Relaxed structures from a DFT study of randomly placed Ge atoms on Al sites in CuAl2 (I4/mcm); 11.9 per 100 lattice sites, or 18% of the Al sites

They can include metastable forms, forms that only their symmetry keeps from distorting, and reference structures, such as a clean host or a free molecule. Many lattices were held, and may come from another functional. Learned potentials proposed many of the starting structures, and made any amorphous part.

A periodic cell (115 Al, 70 Cu and 25 Ge atoms), relaxed in PBEsol with the lattice free:
210
Lattice="-11.9947 -6.0018 4.9064 -5.9779 11.9884 -4.8769 -2.9747 -8.9779 -12.1772" pbc="T T T"
Cu -8.979 3.029 -15.831
Ge -8.042 -0.919 -14.553
Al -9.897 0.929 -14.594
Cu -8.94 -2.992 -13.384
Cu -11.952 0 -13.389
Cu -8.971 2.989 -13.394
Ge -3.852 -6.864 -12.258
Ge -14.034 -5.074 -12.164
Al -10.961 -3.974 -12.2
Al -5.027 -3.912 -12.171
Al -12.88 -2.053 -12.209
Al -18.888 -2.037 -12.161
Al -6.916 -2.013 -12.172
Al -9.943 -0.975 -12.151
Ge -15.832 -0.905 -12.173
Al -13.983 0.949 -12.162
Al -7.975 -5.022 -12.137
Ge -17.047 -3.892 -12.14
Al -8.047 0.946 -12.137
Al -11.014 2.013 -12.145
Cu -5.922 -6.018 -10.951
Cu -8.946 -3.002 -10.953
Cu -5.957 0.032 -10.963
Cu -8.973 3.025 -10.959
Cu -8.988 -9.003 -10.947
Cu -17.986 -5.98 -10.926
Cu -11.974 -5.981 -10.946
Cu -14.922 -2.988 -10.945
Cu -11.979 -0.019 -10.941
Ge -12.888 -9.893 -9.768
Al -11.032 -8.038 -9.751
Ge -11.072 -2.114 -9.793
Al -7.983 -0.939 -9.779
Al -9.922 0.991 -9.76
Al -9.901 -11.055 -9.709
Al -6.982 -9.997 -9.703
Al -16.967 -8.004 -9.705
Al -8.031 -6.953 -9.74
Al -14.05 -6.93 -9.716
Al -9.915 -5.063 -9.736
Al -15.985 -4.992 -9.729
Al -3.913 -5.017 -9.728
Al -12.933 -3.968 -9.707
Al -18.914 -3.898 -9.72
Al -6.896 -3.948 -9.727
Al -16.958 -1.987 -9.726
Al -5 -2.019 -9.739
Al -19.947 -0.962 -9.706
Al -14.018 -0.943 -9.684
Al -15.918 0.977 -9.685
Al -12.923 2.028 -9.732
Al -6.969 2.011 -9.722
Al -11.016 3.953 -9.728
Al -7.985 5.025 -9.703
Ge -5.106 -8.125 -9.634
Cu -11.981 -11.982 -8.495
Cu -14.949 -8.997 -8.484
Cu -8.995 -8.998 -8.514
Cu -11.982 -6.023 -8.511
Cu -5.984 -6.001 -8.515
Cu -17.972 -5.948 -8.487
Cu -14.974 -3.001 -8.497
Cu -8.967 -2.984 -8.535
Cu -17.953 0.013 -8.485
Cu -11.942 -0.023 -8.512
Cu -5.994 -0.014 -8.511
Cu -14.957 3.004 -8.514
Cu -8.969 3.001 -8.512
Cu -5.933 5.969 -8.516
Ge -5.075 2.081 -7.364
Al -14.017 -11.028 -7.288
Al -6.978 -8.045 -7.272
Al -15.948 -6.965 -7.269
Al -9.929 -6.925 -7.294
Ge -14.088 -5.113 -7.346
Al -8.019 -5.022 -7.313
Al -2.018 -5.012 -7.281
Al -11.002 -3.986 -7.315
Al -17.048 -3.913 -7.257
Al -5.039 -3.937 -7.294
Ge -18.87 -2.069 -7.269
Al -12.954 -2.025 -7.273
Al -6.91 -2.045 -7.298
Al -3.934 -0.967 -7.3
Al -15.875 -0.926 -7.307
Ge -9.852 -0.892 -7.337
Al -13.968 0.987 -7.316
Al -8.028 0.964 -7.293
Al -16.984 2.055 -7.304
Al -11.026 2.067 -7.331
Al -12.951 3.968 -7.315
Al -6.928 3.961 -7.311
Al -9.924 5.045 -7.299
Al -8.004 6.951 -7.322
Ge -11.057 -9.878 -7.221
Al -12.908 -8.056 -7.242
Ge -3.907 -6.865 -7.237
Cu -11.973 -11.974 -6.067
Cu -14.956 -8.99 -6.053
Cu -8.991 -9.001 -6.072
Cu -11.987 -5.996 -6.064
Cu -6.003 -5.993 -6.077
Cu -8.994 -2.992 -6.097
Cu -2.986 -3.005 -6.079
Cu -17.933 -0.001 -6.053
Cu -11.945 0.012 -6.074
Cu -5.985 0.015 -6.082
Cu -14.958 2.986 -6.063
Cu -8.946 3 -6.075
Cu -11.972 6.005 -6.085
Cu -5.973 6.017 -6.073
Cu -8.968 8.996 -6.103
Cu -14.993 -3.006 -6.05
Al -8.02 -6.97 -4.858
Al -9.889 -5.076 -4.864
Al -6.949 -3.951 -4.87
Al -5.038 -2.036 -4.879
Al -7.98 -0.976 -4.871
Ge -14.068 -0.879 -4.861
Al -2.051 -0.935 -4.894
Al -3.939 0.948 -4.878
Al -9.901 0.951 -4.863
Al -12.89 2.086 -4.857
Al -6.921 2.063 -4.858
Al -17.027 3.927 -4.867
Ge -11.039 3.936 -4.877
Ge -5.034 3.956 -4.871
Al -14.057 5.066 -4.875
Al -8.012 5.06 -4.852
Al -9.917 6.949 -4.879
Al -6.945 8.04 -4.897
Al -12.96 -9.958 -4.781
Al -11.023 -8.019 -4.813
Al -14.03 -6.972 -4.8
Al -15.962 -5.038 -4.791
Al -3.957 -5.048 -4.841
Ge -12.924 -3.96 -4.831
Al -17.022 -2.054 -4.825
Ge -11.029 -2.075 -4.826
Al -15.886 0.944 -4.849
Ge -18.875 2.063 -4.819
Cu -3.001 -2.995 -3.66
Cu -2.992 2.986 -3.658
Cu -8.939 9.013 -3.663
Cu -14.983 -9.004 -3.596
Cu -11.964 -5.975 -3.627
Cu -5.99 -6.005 -3.644
Cu -14.954 -2.969 -3.614
Cu -8.99 -2.996 -3.648
Cu -11.962 0.01 -3.637
Cu -5.971 0.038 -3.645
Cu -14.976 2.993 -3.635
Cu -8.967 3.005 -3.637
Cu -11.995 5.998 -3.65
Cu -5.972 6.02 -3.635
Al -5.02 -3.982 -2.458
Al -6.918 -2.073 -2.48
Al -3.953 -0.968 -2.462
Al -2.032 0.951 -2.492
Al -15.953 5.037 -2.456
Al -14.019 6.971 -2.454
Al -12.939 -8.02 -2.43
Al -9.932 -6.955 -2.403
Al -14.014 -5.049 -2.395
Al -8.026 -5.03 -2.432
Al -11.012 -3.957 -2.366
Al -12.939 -2.023 -2.362
Al -0.982 -2.016 -2.44
Al -9.926 -0.955 -2.396
Ge -8.089 0.892 -2.429
Al -13.979 1.011 -2.378
Al -16.986 2.014 -2.407
Al -5.006 2.038 -2.393
Al -11.069 2.061 -2.427
Ge -6.881 3.92 -2.376
Al -13 3.987 -2.418
Al -9.979 5.024 -2.434
Al -3.888 5.041 -2.429
Al -8.059 6.941 -2.441
Al -10.973 7.993 -2.448
Al -15.888 -0.908 -2.345
Cu -11.981 -6.009 -1.197
Cu -14.976 -3.004 -1.186
Cu -8.96 -2.979 -1.207
Cu -11.957 0.01 -1.195
Cu -5.995 -0.01 -1.214
Cu -14.991 3.016 -1.175
Cu -8.999 2.987 -1.211
Cu -2.984 3 -1.217
Cu -11.989 5.993 -1.208
Al -9.95 -5.023 0.02
Al -6.937 -3.957 0.005
Al -12.932 -3.95 0.029
Ge -5.085 -2.114 -0.01
Al -11.013 -2.039 0.024
Al -13.991 -0.959 0.035
Al -8.035 -0.956 0.005
Al -2.091 -0.919 -0.02
Al -9.943 0.942 0.025
Ge -3.966 0.946 -0.015
Al -12.938 2.035 0.039
Al -6.968 2.026 0.039
Ge -17.109 3.918 -0.036
Al -15.894 0.938 0.052
Cu -12.002 -6.016 1.226
Cu -8.957 -2.994 1.236
Cu -11.982 0.01 1.246
Al -11.011 -3.989 2.422
Al -12.956 -2.036 2.435
Cu -12 -5.992 3.68

A periodic cell (115 Al, 70 Cu and 25 Ge atoms), relaxed in PBEsol with the lattice free:
210
Lattice="-2.9943 -2.9983 -12.2673 -2.9761 -14.9582 2.4403 -14.9243 3.0005 2.4414" pbc="T T T"
Cu -5.944 -5.97 -11.058
Cu -8.96 -2.98 -11.055
Cu -2.996 -2.975 -11.046
Al -6.919 -9.941 -9.884
Al -4.983 -7.979 -9.855
Ge -11.037 -2.072 -9.863
Al -6.902 -15.893 -9.832
Ge -5.071 -14.038 -9.791
Al -7.983 -12.911 -9.845
Al -9.893 -11.013 -9.836
Ge -10.976 -8.017 -9.777
Al -7.953 -6.955 -9.838
Al -9.883 -5.044 -9.818
Al -3.955 -4.989 -9.817
Al -12.933 -3.973 -9.819
Al -6.937 -3.983 -9.815
Al -4.982 -2.01 -9.812
Al -14.014 -0.948 -9.813
Cu -8.923 -14.945 -8.602
Cu -5.959 -11.962 -8.611
Cu -11.949 -11.938 -8.601
Cu -14.914 -8.984 -8.607
Cu -8.925 -8.982 -8.611
Cu -17.906 -5.987 -8.612
Cu -11.97 -5.958 -8.59
Cu -5.952 -5.982 -8.583
Cu -14.931 -2.994 -8.576
Cu -8.977 -2.979 -8.599
Cu -3.008 -2.982 -8.569
Ge -5.12 -9.835 -7.532
Al -10.929 -15.949 -7.406
Ge -18.815 -14.062 -7.393
Al -12.891 -14.009 -7.416
Al -15.854 -12.926 -7.354
Al -9.92 -12.927 -7.4
Al -8.002 -11.012 -7.366
Ge -16.999 -9.898 -7.382
Al -18.862 -8.006 -7.418
Al -6.96 -7.973 -7.392
Al -9.929 -6.96 -7.374
Ge -15.819 -6.877 -7.421
Al -3.905 -6.914 -7.353
Al -8.03 -5.063 -7.382
Al -10.998 -3.977 -7.358
Al -5.011 -3.957 -7.357
Al -16.978 -3.909 -7.357
Ge -6.853 -2.121 -7.372
Al -6.926 -13.966 -7.334
Ge -13.998 -11.04 -7.302
Al -10.944 -9.95 -7.342
Al -12.867 -8.028 -7.332
Al -13.991 -5.037 -7.349
Ge -12.889 -2.1 -7.321
Al -15.913 -0.954 -7.334
Ge -9.889 -0.913 -7.334
Cu -14.918 -14.969 -6.151
Cu -17.916 -11.981 -6.155
Cu -8.965 -3.004 -6.16
Cu -8.957 -14.945 -6.149
Cu -11.943 -11.99 -6.146
Cu -5.914 -11.895 -6.144
Cu -8.926 -8.958 -6.15
Cu -14.942 -8.948 -6.142
Cu -17.879 -5.977 -6.147
Cu -11.949 -5.985 -6.145
Cu -5.975 -5.976 -6.138
Cu -14.939 -3.007 -6.118
Cu -3.01 -2.975 -6.128
Cu -11.952 -0.021 -6.13
Al -7.957 -12.895 -4.954
Al -6.913 -15.884 -4.92
Al -16.953 -13.985 -4.896
Ge -11.002 -13.999 -4.948
Al -5.023 -13.998 -4.915
Al -19.945 -12.929 -4.886
Al -14.023 -12.913 -4.883
Al -15.912 -11.006 -4.907
Al -9.91 -10.973 -4.944
Al -18.879 -9.96 -4.918
Al -12.899 -9.939 -4.922
Al -6.929 -9.897 -4.898
Ge -16.99 -8.058 -4.878
Al -10.986 -8.011 -4.927
Ge -5.068 -8.027 -4.866
Al -13.95 -6.937 -4.877
Al -8.041 -6.914 -4.906
Al -15.885 -5.002 -4.865
Al -9.944 -4.994 -4.906
Al -3.941 -5 -4.907
Al -12.913 -3.989 -4.909
Al -6.948 -3.976 -4.923
Al -16.928 -1.993 -4.895
Al -10.953 -2.035 -4.89
Al -5.016 -2.003 -4.914
Al -13.988 -0.957 -4.902
Al -7.976 -1.024 -4.897
Al -15.889 0.964 -4.909
Ge -3.864 -11.127 -4.773
Cu -8.971 -14.931 -3.701
Cu -17.921 -11.951 -3.689
Cu -11.937 -11.982 -3.701
Cu -5.992 -11.952 -3.681
Cu -14.933 -8.989 -3.695
Cu -8.967 -8.977 -3.692
Cu -2.978 -8.996 -3.692
Cu -17.963 -6.004 -3.692
Cu -11.94 -5.975 -3.687
Cu -5.978 -5.985 -3.68
Cu -14.907 -2.977 -3.669
Cu -8.949 -2.995 -3.676
Cu -2.992 -2.978 -3.681
Cu -11.948 -0.02 -3.681
Al -5.004 -15.927 -2.466
Al -6.898 -14.012 -2.476
Al -15.9 -12.95 -2.458
Ge -9.822 -12.831 -2.485
Al -13.975 -11.025 -2.479
Al -7.973 -10.959 -2.464
Al -11.015 -9.902 -2.475
Al -12.908 -8.007 -2.473
Al -9.927 -6.956 -2.5
Al -3.933 -6.966 -2.473
Al -15.862 -6.93 -2.474
Al -8.019 -5.051 -2.483
Al -13.967 -5.033 -2.457
Al -2.014 -5.023 -2.458
Al -16.951 -3.938 -2.469
Al -10.992 -3.945 -2.45
Ge -5.036 -3.93 -2.463
Al -6.88 -2.094 -2.459
Al -0.954 -2.036 -2.459
Al -9.892 -0.955 -2.47
Al -15.907 -0.94 -2.46
Al -3.93 -0.93 -2.494
Al -13.989 0.967 -2.464
Al -12.925 -14.007 -2.444
Al -3.962 -12.96 -2.434
Al -16.937 -9.976 -2.436
Al -5.029 -9.936 -2.413
Al -6.953 -7.998 -2.443
Ge -12.84 -2.082 -2.431
Cu -11.93 -11.979 -1.266
Cu -14.942 -8.972 -1.255
Cu -2.98 -8.979 -1.251
Cu -8.962 -14.956 -1.249
Cu -17.916 -11.962 -1.245
Cu -5.994 -11.966 -1.231
Cu -8.964 -8.964 -1.231
Cu -11.934 -5.967 -1.244
Cu -5.969 -5.998 -1.23
Cu -14.916 -2.977 -1.241
Cu -8.945 -2.988 -1.235
Cu -2.98 -2.967 -1.241
Cu -11.918 0 -1.242
Cu -5.98 -0.016 -1.241
Al -12.925 -9.967 -0.07
Al -11.015 -8.031 -0.059
Al -13.941 -6.953 -0.058
Ge -9.872 -5.069 -0.065
Al -15.884 -5.001 -0.062
Ge -11.03 -14.038 -0.036
Al -4.975 -13.974 -0.037
Al -14.011 -12.91 -0.027
Al -7.971 -12.932 -0.014
Al -15.903 -10.993 -0.023
Al -9.914 -10.965 -0.024
Al -3.955 -11.024 -0.043
Al -6.944 -9.939 0.002
Al -16.95 -8.031 0.005
Al -5.005 -8.037 -0.022
Al -8.009 -6.926 -0.035
Al -2.044 -6.914 -0.013
Al -3.939 -5.001 -0.014
Al -12.916 -3.971 0.018
Al -6.901 -3.973 0.028
Al -0.952 -3.961 -0.024
Al -11.009 -2.029 0.027
Al -4.999 -2.047 0.029
Al -13.96 -0.955 -0.012
Ge -8.046 -0.944 -0.006
Al -2.032 -0.948 -0.003
Al -9.93 0.955 -0.01
Cu -17.911 -11.978 1.196
Cu -11.936 -11.995 1.188
Cu -5.944 -11.969 1.222
Cu -14.907 -8.982 1.201
Cu -2.956 -8.995 1.188
Cu -8.965 -8.909 1.22
Cu -11.924 -6.021 1.225
Cu -5.954 -6.006 1.206
Cu -14.933 -2.997 1.203
Cu -8.946 -2.995 1.226
Cu -11.933 0.031 1.227
Ge -15.804 -6.866 2.308
Ge -6.858 -14.052 2.416
Al -15.903 -12.956 2.399
Al -9.866 -12.874 2.412
Al -13.988 -11.025 2.399
Ge -7.989 -10.988 2.44
Al -16.953 -9.958 2.409
Ge -11.033 -9.914 2.383
Al -12.866 -8.052 2.404
Al -13.944 -4.999 2.402
Al -11.003 -3.933 2.4
Al -12.917 -1.989 2.41
Al -9.851 -6.877 2.491
Al -13.981 0.952 2.459
Cu -14.904 -8.96 3.65
Cu -17.915 -11.961 3.654
Cu -11.952 -11.966 3.654

A periodic cell (115 Al, 70 Cu and 25 Ge atoms), relaxed in PBEsol with the lattice free:
210
Lattice="11.9966 -6.0027 -0.0019 -2.9891 -8.9802 12.1808 -2.9898 -8.9886 -12.1875" pbc="T T T"
Cu -2.979 -8.988 -10.987
Al 6.988 -14.01 -9.788
Al 3.945 -12.955 -9.775
Al 2.037 -11.041 -9.765
Al -0.928 -9.939 -9.841
Cu 3.011 -15.031 -8.555
Cu -0.022 -11.991 -8.547
Cu 6.018 -11.98 -8.547
Cu -2.96 -9.021 -8.546
Cu 3.014 -8.966 -8.541
Al 6.925 -15.877 -7.418
Al 4.995 -13.978 -7.384
Al 2.059 -12.967 -7.354
Al 8.023 -12.976 -7.379
Al -0.885 -14.069 -7.318
Ge -2.118 -11.113 -7.335
Al 3.977 -11.046 -7.332
Ge 0.992 -9.951 -7.347
Al 6.991 -9.96 -7.279
Ge -0.891 -8.08 -7.323
Cu 6.053 -17.953 -6.114
Cu 3.017 -14.976 -6.106
Cu 8.982 -15.005 -6.098
Cu 0.002 -11.963 -6.112
Cu 5.999 -12.011 -6.101
Cu 2.993 -8.983 -6.107
Cu -0.039 -5.988 -6.095
Ge 6.88 -14.097 -4.953
Al 6.986 -20.019 -4.881
Al 2.061 -17.03 -4.857
Al -0.935 -15.937 -4.917
Ge 5.04 -15.949 -4.932
Al 0.991 -13.989 -4.918
Al 3.911 -12.885 -4.868
Al 2.022 -10.99 -4.866
Ge 8.026 -11.001 -4.851
Al 5.021 -9.971 -4.91
Al 0.996 -7.987 -4.855
Al 6.969 -8.012 -4.897
Al 3.931 -6.936 -4.904
Al 8.121 -17.065 -4.791
Al -1.972 -12.976 -4.837
Al -0.977 -9.956 -4.847
Ge -2.091 -6.857 -4.809
Al -0.903 -3.911 -4.82
Cu 6.049 -17.962 -3.674
Cu -2.961 -14.996 -3.668
Cu 3.052 -14.956 -3.665
Cu 0.033 -11.99 -3.658
Cu 3.008 -8.976 -3.663
Cu 8.997 -14.949 -3.649
Cu 6.015 -12.047 -3.648
Cu 8.998 -8.989 -3.645
Cu -0.01 -5.995 -3.634
Ge 0.925 -15.851 -2.556
Al 5.063 -20.003 -2.482
Al 2.121 -18.923 -2.493
Al 4.009 -17.022 -2.472
Al -5.016 -15.93 -2.489
Al -0.945 -14.006 -2.453
Ge 5.084 -8.132 -2.464
Al -2.05 -17.022 -2.436
Al 5.061 -14.05 -2.373
Al -3.941 -12.965 -2.441
Al 2.08 -12.935 -2.422
Al 3.985 -11.057 -2.442
Al -2.041 -11.042 -2.418
Al 9.992 -11.001 -2.376
Al 6.946 -9.984 -2.426
Ge 0.936 -9.91 -2.427
Al -0.928 -8.061 -2.401
Al 11.046 -8.05 -2.424
Al 2.036 -6.92 -2.422
Ge 8.104 -6.915 -2.43
Ge 3.855 -5.091 -2.438
Al 0.941 -3.949 -2.417
Ge 6.946 -15.901 -2.34
Al 8.079 -12.913 -2.343
Cu 3.01 -20.95 -1.226
Cu 6.012 -18.002 -1.227
Cu 0.071 -17.94 -1.214
Cu -2.995 -14.982 -1.234
Cu 2.996 -15.005 -1.227
Cu 0.012 -12.001 -1.22
Cu 6.005 -12.012 -1.206
Cu -2.967 -8.976 -1.198
Cu 3 -8.983 -1.227
Cu 8.979 -9.004 -1.215
Cu 0.007 -6.01 -1.194
Cu 5.984 -5.99 -1.227
Cu 3.007 -3.008 -1.212
Ge 5.105 -21.893 -0.024
Al 6.957 -20.031 -0.029
Al -1.987 -18.952 -0.005
Al 3.977 -18.907 -0.037
Al -3.916 -17.058 -0.039
Ge 2.146 -17.067 -0.013
Al 8.034 -17.019 0.007
Ge -0.928 -15.87 0.023
Al 5.054 -15.934 0.036
Al 0.945 -14.018 0.01
Al 3.944 -12.958 0.001
Al -2.061 -12.899 -0.012
Al 2.047 -11.035 -0.01
Al 8.029 -11.035 0.015
Al 5.021 -9.983 -0.008
Al -0.962 -9.939 0.033
Al 6.964 -8.03 -0.015
Al 3.957 -6.977 0.025
Al 9.943 -6.961 0.008
Al -2.036 -6.943 0.035
Al 2.04 -5.062 0.037
Al 8.016 -5.03 0.027
Al -0.954 -3.957 0.019
Al 5.021 -3.993 0.049
Al 0.949 -2.051 -0.025
Al 0.968 -20.038 0.058
Al 6.97 -14.016 0.061
Al 0.97 -8.029 0.051
Cu 3.031 -20.95 1.205
Cu 0.051 -17.972 1.217
Cu 5.982 -17.997 1.214
Cu -3.012 -14.97 1.193
Cu 2.982 -15.002 1.219
Cu 8.996 -14.988 1.239
Cu -0.008 -11.973 1.206
Cu 5.99 -11.998 1.238
Cu 3.015 -9.015 1.215
Cu 8.998 -9.004 1.211
Cu -0.002 -6.002 1.237
Cu 5.993 -6.027 1.203
Cu 2.998 -3.008 1.212
Al 5.101 -20.03 2.449
Al -1.989 -16.982 2.366
Al -4.99 -15.954 2.433
Al 6.955 -15.952 2.409
Al -0.988 -13.973 2.443
Al 5.024 -14.033 2.416
Al -3.959 -12.957 2.39
Al 1.983 -12.986 2.405
Al 3.895 -11.083 2.393
Al 9.972 -11.054 2.438
Al -2.034 -11.036 2.417
Al 0.973 -9.946 2.429
Ge 6.93 -9.909 2.378
Al 5.058 -8.066 2.4
Al -0.945 -8.037 2.445
Al 11.041 -8.044 2.358
Al 2.062 -6.972 2.44
Al 8.067 -6.919 2.415
Al 3.956 -5.054 2.442
Al 0.963 -3.96 2.381
Ge 2.126 -18.885 2.501
Al 3.98 -17.017 2.471
Al 0.944 -15.874 2.481
Al 8.046 -12.966 2.464
Cu -2.972 -14.982 3.646
Cu 9.004 -8.975 3.639
Cu 6.014 -17.968 3.659
Cu 3.012 -14.997 3.662
Cu -0.01 -11.967 3.656
Cu 5.98 -11.961 3.652
Cu -2.984 -9.01 3.663
Cu 3.038 -9.026 3.653
Cu 0.039 -5.994 3.657
Al 6.952 -20.036 4.821
Ge 3.872 -12.898 4.842
Ge 8.123 -17.103 4.859
Al 2.067 -17.018 4.912
Al -0.92 -15.885 4.87
Al 5.059 -15.932 4.87
Al 0.952 -14.006 4.874
Ge 6.942 -14.041 4.854
Al -2.043 -12.934 4.875
Al 2.021 -11.037 4.873
Al 8.072 -11.038 4.864
Al -0.906 -9.908 4.873
Ge 5.116 -9.863 4.934
Al 0.994 -8.024 4.856
Al 6.978 -8.024 4.87
Al -2.006 -6.969 4.87
Al 3.979 -6.964 4.87
Ge -0.959 -3.969 4.858
Cu 6.044 -17.979 6.094
Cu 2.998 -14.977 6.101
Cu -0.009 -11.973 6.094
Cu 6.005 -11.99 6.075
Cu -2.983 -8.995 6.085
Cu 3.001 -9.001 6.094
Cu 0.027 -5.981 6.085
Al 6.977 -15.953 7.301
Al -0.995 -14.003 7.283
Al 5.022 -14.009 7.287
Al 2.025 -12.942 7.292
Al 8.054 -12.947 7.297
Al -1.988 -10.993 7.344
Al 3.977 -11.014 7.291
Al 7.001 -9.98 7.318
Al 0.968 -9.937 7.303
Al -0.945 -8.035 7.296
Cu 2.993 -14.966 8.53
Cu 8.984 -14.976 8.514
Cu 0.021 -11.984 8.538
Cu 6.015 -12.016 8.513
Cu 3.01 -8.985 8.536
Al -0.973 -9.937 9.748
Al 6.971 -14.031 9.753
Ge 3.937 -12.866 9.767
Ge 2.069 -10.992 9.757
Cu 8.992 -14.985 10.947
